Simulation summary

At the r2SCAN+rVV10 level, a surface Si atom (bonded to 2 Si and Ge, and to N of the adsorbate; 0.7 Å below the adsorbate-free surface's top heavy atom) beside intact adsorbed N2H4 on bare Si₀.₅Ge₀.₅(100) slab with surface dimers buckled in a p(2 × 2) pattern (at a coverage of 0.82/nm²) (remark: one random arrangement of the alloy) shows a Si–Si bond length of 2.36 Å, an internuclear distance of the silicon-germanium bond of 2.51 Å and a Si–N bond length to the adsorbate of 1.94 Å.